- In2Al2N3P (Pmm2): DFT-r2SCAN density 4.969 g/cc, average nearest-neighbour interatomic distance 2.060 Å, a 3.512 Å, unit-cell parameter b 6.903 Å, cell parameter along the c axis 4.915 Å, average nearest-neighbor distance at the 3-coordinate In site 2.185 Å